1. T-phase (P42/nmc) ZrO2 (100) film with 8 layers of metal ions and vacuum on both sides, Miller indices refer to a 3.6 × 3.6 × 5.2 Å cell, 2×1 supercell, clean surfaces: r2SCAN+rVV10 (remark: not checked against measurements; it may have no barrier to the lower form; only metastable) layer-averaged cation Bader charge (cation layer 7, numbered from the side with the higher vacuum level) 2.66 e, layer-averaged cation Bader charge (cation layer 8, numbered from the side with the higher vacuum level) 2.61 e